Calculated properties

crystal  symmetry  theory  remark  highest zone-center phonon frequency [cm-1]
Al2 In1 N4 Sc1  R3m, #160  DFT (PBEsol)  without LO-TO splitting  709